Calculated properties

Compound & Case & Theory & Remark & Mo-O bond length in the transition state (breaking bond) [angstrom] & ν‡ (magnitude of the imaginary frequency, fixed slab) [cm⁻¹] & net Bader charge of the adsorbate at the transition state [e] & ΔZPE‡ (forward) [eV] \\
\hline
MoO$_{2}$(acac)2* → MoO(acac)2* + O* on the Mo(110) surface carrying 24.0 adsorbed B per nm² & 1.75 nm² cell, acac: acetylacetonate & rev-vdW-DF2 & the barrier may be too high, as the path starts above the reactants' lowest state; the search may have missed a lower arrangement of the layer & 2.70 & 16 & -1.32 & 0.00 \\